Computed values

* RhPTe (space group P213), at 300 K: DFT (r2SCAN) frequency below which heat is carried in 100 nm grains (50%) 90 cm-1, frequency below which heat is carried in 100 nm grains (90%) 146 cm-1
* Ca<sub>2</sub>SrSbN (space group P4/mmm), for T = 300 K: DFT (r2SCAN) frequency below which heat is carried in 100 nm grains (50%) 92 cm-1, frequency below which heat is carried in 100 nm grains (90%) 299 cm-1
* defect chalcopyrite ZnGa2Se4 (space group I-4), at 600 K: DFT (r2SCAN) frequency below which heat is carried in 100 nm grains (50%) 48 cm-1, frequency below which heat is carried in 100 nm grains (90%) 86 cm-1
* Al<sub>2</sub>CuO<sub>4</sub> (space group I4<sub>1</sub>/amd), for T = 600 K: DFT (r2SCAN) frequency below which heat is carried in 100 nm grains (50%) 162 cm-1, frequency below which heat is carried in 100 nm grains (90%) 497 cm-1
* Ba<sub>2</sub>ZnScB<sub>3</sub>O<sub>9</sub> (space group P-1), for T = 300 K: DFT (r2SCAN) frequency below which heat is carried in 100 nm grains (50%) 49 cm-1, frequency below which heat is carried in 100 nm grains (90%) 199 cm-1
* Mg6HfO8 (space group Fm-3m), at 300 K: DFT (r2SCAN) frequency below which heat is carried in 100 nm grains (50%) 107 cm-1, frequency below which heat is carried in 100 nm grains (90%) 288 cm-1
* Bi2MgSe4 (space group R-3m), at 300 K: r2SCAN+rVV10 frequency below which heat is carried in 100 nm grains (50%) 47 cm-1, frequency below which heat is carried in 100 nm grains (90%) 116 cm-1
* AuScS2 (space group R-3m), at 300 K: DFT (r2SCAN) frequency below which heat is carried in 100 nm grains (50%) 71 cm-1, frequency below which heat is carried in 100 nm grains (90%) 204 cm-1
* FeLa<sub>2</sub>LiO<sub>6</sub> (space group R-3), for T = 300 K: r2SCAN+U frequency below which heat is carried in 100 nm grains (50%) 89 cm-1, frequency below which heat is carried in 100 nm grains (90%) 543 cm-1
* Ag<sub>2</sub>P<sub>2</sub>O<sub>7</sub> (space group C2/c), for T = 300 K: DFT (r2SCAN) frequency below which heat is carried in 100 nm grains (50%) 56 cm-1, frequency below which heat is carried in 100 nm grains (90%) 207 cm-1
* LaSF (space group P4/nmm), for T = 300 K: DFT (r2SCAN) frequency below which heat is carried in 100 nm grains (50%) 83 cm-1, frequency below which heat is carried in 100 nm grains (90%) 209 cm-1
* w-BN, for T = 300 K: DFT (r2SCAN) frequency below which heat is carried in 100 nm grains (50%) 512 cm-1, frequency below which heat is carried in 100 nm grains (90%) 755 cm-1
* WLa<sub>3</sub>O<sub>6</sub>Cl<sub>3</sub> (space group P6<sub>3</sub>/m), for T = 300 K: DFT (r2SCAN) frequency below which heat is carried in 100 nm grains (50%) 67 cm-1, frequency below which heat is carried in 100 nm grains (90%) 352 cm-1
* HgCu<sub>2</sub>SiTe<sub>3</sub>Se (space group Cm), for T = 300 K: r2SCAN+rVV10 frequency below which heat is carried in 100 nm grains (50%) 43 cm-1, frequency below which heat is carried in 100 nm grains (90%) 95 cm-1
* FeAsTe (space group P21/c), at 300 K: DFT (r2SCAN) frequency below which heat is carried in 100 nm grains (50%) 91 cm-1, frequency below which heat is carried in 100 nm grains (90%) 178 cm-1
* EuHCl (space group P4/nmm), at 300 K: DFT (r2SCAN) frequency below which heat is carried in 100 nm grains (50%) 68 cm-1, frequency below which heat is carried in 100 nm grains (90%) 115 cm-1
* In<sub>2</sub>GeTe (space group I-42d), for T = 600 K: r2SCAN+rVV10 frequency below which heat is carried in 100 nm grains (50%) 38 cm-1, frequency below which heat is carried in 100 nm grains (90%) 91 cm-1
* Mo<sub>2</sub>Ca<sub>3</sub>O<sub>7</sub> (space group Cc), for T = 300 K: r2SCAN+U frequency below which heat is carried in 100 nm grains (50%) 84 cm-1, frequency below which heat is carried in 100 nm grains (90%) 231 cm-1
* FeRb<sub>3</sub>S<sub>3</sub> (space group P2<sub>1</sub>/c), for T = 300 K: r2SCAN+rVV10 frequency below which heat is carried in 100 nm grains (50%) 29 cm-1, frequency below which heat is carried in 100 nm grains (90%) 96 cm-1
* K<sub>2</sub>ZrB<sub>2</sub>O<sub>6</sub> (space group R-3m), for T = 300 K: DFT (r2SCAN) frequency below which heat is carried in 100 nm grains (50%) 88 cm-1, frequency below which heat is carried in 100 nm grains (90%) 242 cm-1
* RbGdO2 (space group R-3m), at 600 K: DFT (r2SCAN) frequency below which heat is carried in 100 nm grains (50%) 88 cm-1, frequency below which heat is carried in 100 nm grains (90%) 182 cm-1
* Ag3P11 (space group Cm), at 300 K: DFT (r2SCAN) frequency below which heat is carried in 100 nm grains (50%) 44 cm-1, frequency below which heat is carried in 100 nm grains (90%) 186 cm-1
* GaNiZrLi (space group F-43m), for T = 300 K: DFT (r2SCAN) frequency below which heat is carried in 100 nm grains (50%) 121 cm-1, frequency below which heat is carried in 100 nm grains (90%) 177 cm-1
* Cr<sub>3</sub>KSe<sub>3</sub> (space group P6<sub>3</sub>/m), for T = 300 K: DFT (r2SCAN) frequency below which heat is carried in 100 nm grains (50%) 57 cm-1, frequency below which heat is carried in 100 nm grains (90%) 177 cm-1